Simulation summary

NiLa₂GeO₆ (#12)
functional: r2SCAN+U
net magnetization: 0.00 μ_B/atom